ωB97M(2)//PBE0-D3(BJ) predicts that the gas-phase reaction RhF2 → RhF + F (remark: not checked against measurements; spin-orbit coupling is treated only roughly; the program warned about an electronic state) has a bond dissociation enthalpy at 298 K of 432.5 kJ/mol.

r2SCAN-D4/SMD//B3LYP-D4 gives the Si–H bond-breaking reaction of Si(GeH3)F2–H, a cluster model for SiGe, with OH⁻(aq) (3 further explicit waters, etchant at 1 mol/L, associative path) (remark: this method missed its lab check; the change with temperature is unreliable; another path, with a much lower barrier, may be taken instead) a log10 of the Eyring rate per bond in s⁻¹ (80 °C, 1 mol/L of etchant) of 3.6.

r2SCAN + a Boltzmann size-effect model gives L12 zirconium trialuminide [Pm-3m] ((001) top surface, current along [100], single crystal with fully diffuse surfaces) (remark: not checked against measurements; its bulk resistivity comes from a calculation that missed its lab check) a square-wire resistivity at 295 K (5 nm wide) of 29.1 μΩ cm, a square-wire resistivity at 295 K (10 nm wide) of 19.4 μΩ cm and a square-wire resistivity at 295 K (20 nm wide) of 14.4 μΩ cm.

r2SCAN-D4//ωB97X-D3(BJ) predicts that gaseous SnF2Cl2 (name: dichlorodifluorotin) (remark: not checked against measurements) has a vertical ionization energy of 12.11 eV, an adiabatic ionization energy of 11.67 eV, a vertical electron affinity of 1.34 eV, an adiabatic electron affinity of 2.67 eV and an anion vertical detachment energy of 3.81 eV.

CCSD(T)//ωB97X-D3(BJ) predicts that the gas-phase dissociative ionization e⁻ + SiMe2(NMe2)2 → SiMe2(NMe2) + NMe2⁺ + 2 e⁻ (remark: not checked against measurements; a ground state's spin is unsure; the ion is taken intact, though it has a lower isomer) has a thermochemical threshold energy at 0 K of 13.10 eV.

ωB97M-V//ωB97X-D3(BJ) predicts that gaseous GeMe(OH) (name: hydroxo(methyl)germanium) has a change in the cation's energy on relaxing from the neutral's geometry of -0.31 eV and a change in the anion's energy on relaxing from the neutral's geometry of -0.13 eV.

optB88-vdW//rev-vdW-DF2 gives atomic F adsorbed on Al-terminated RuAl(100) precovered with 11.2 F per nm² (1.07 nm² cell) (remark: the same calculation in rev-vdW-DF2 missed its lab check on clean surfaces; the surface itself rearranges; the layer rearranges into a higher form than its reference, and a lower one may exist) an adsorption energy (negative if bound) of -5.09 eV and a change in adsorption energy from the clean surface (positive if weaker) of 0.88 eV.

r2SCAN+rVV10 gives the reaction SiH2Cl2(g) → SiH2Cl* + Cl* (dissociative adsorption) at the two atoms of the upper terrace's last dimer (bare Si and bare Si) on otherwise H-saturated Si(001)(2×1) containing rebonded SB steps (4.73 nm² cell) (remark: not checked against measurements) an adsorption energy before reaction (negative if bound) of -0.30 eV and a reaction energy (from the separated reactants to the product) of -2.29 eV.

HSE06 on r2SCAN geometries gives an O atom (bonded to 1 Ga and 3 Zn; 3.43 Å from the defect) at interstitial H (charge -1; as H on metal; nearest metals Zn at 1.7 Å, Zn at 1.8 Å, In at 2.2 Å, Zn at 2.5 Å and In at 3.2 Å) in InGaZnO4 with an amorphous structure (remark: such values missed their lab check; a learned potential made the glass; usually not the lowest form at this charge) a quadrupole coupling C_Q of ¹⁷O of -2.45 MHz.

r²SCAN predicts that MnP-type NiSi(010) with one adsorbed F atom per cell (114 Å² surface cell) (remark: not checked against measurements) has a fraction of reflected electrons that keep their in-plane wavevector of 0.79 and a fraction of electrons reflected into another band of 0.32.

ωB97M-V/C-PCM//B3LYP-D4 gives the aqueous cleavage of the Si-O bond of Si(OSiH3)2(OH)-OH (a cluster model of SiO2) by HF (3 further explicit waters, etchant at 1 mol/L, an alternative to the lowest path found, associative path) (remark: this method missed its lab check) a Gibbs energy barrier at 25 °C (largest rise from the reactants or any minimum reached first) of 71.4 kJ/mol.

ωB97X-D3(BJ) predicts that the reactant complex of the gas-phase ligand exchange HfF4 + AlH(CH3)2 → HfHF3 + Al(CH3)2F (singlet) has a Al-F distance (bond that the reaction forms) of 1.80 Å and a Al-F Mayer bond order (bond that the reaction forms) of 0.60.

RPBE-D3//r2SCAN+rVV10 predicts that InMe3 adsorbed on amorphous Al2O3 with 7.2 F per nm² (coverage 0.90 per nm², reacted: split into InC2H6 (on F) and CH3 (on Al), 1 In-C bond opened) (remark: not checked against measurements; one small patch, and a learned potential made the glass; the surface is metastable, as it has a lower form; other products may be lower) has a reactive adsorption energy from the gas (negative if exothermic) of -1.59 eV.

r²SCAN gives Ga on Zr's site at the I2 stacking fault on (0001) in Zr [P63/mmc] a distance from Ga to its nearest atom (on the site nearest the fault plane) of 3.106 Å, a distance from Ga to its nearest atom (far from the fault) of 3.093 Å and a relaxation volume (far from the fault) of -10.7 Å³.

r²SCAN gives the Σ9 (221)[1-10] symmetric tilt grain boundary in CsCl-type NiAl (pulled along its normal at 0 K with the lateral lattice held, 56-site bicrystal 4.0 Å across at its narrowest with boundaries 14 Å apart, 450 eV cutoff, strain counted from the clean bicrystal's length, tension positive) (remark: a lower structure of the boundary may exist; not fully relaxed) a normal stress (at 21% strain) of 15.5 GPa.

r2SCAN+rVV10 gives the short-circuited Pt/PbTiO3/Pt heterostructure (tetragonal P4mm film, all layers (001)-oriented) (16 cation planes thick, ending in TiO2 below and PbO above, fcc Pt strained to fit the film, abrupt single-domain model, polarized away from the top interface) (remark: not checked against measurements; a band edge is near the Fermi level in r2SCAN+rVV10, so carriers may spill into the film) an out-of-plane zero-field polarization of the structure in the film's middle of 73.0 μC/cm² and an electric displacement field in the film's middle of 70.9 μC/cm².